At the r2SCAN level, V_In near the a-Al2O3/bixbyite-In2O3(001) interface (in the bixbyite In2O3 region, d = 3.7 Å from interface 1) (remark: one site in one model; the same calculation in HSE06 missed its lab check) shows an ε(0/-2) − E_VBM of bixbyite In2O3 of 1.00 eV and an ε(0/-3) − E_VBM of bixbyite In2O3 of 1.04 eV.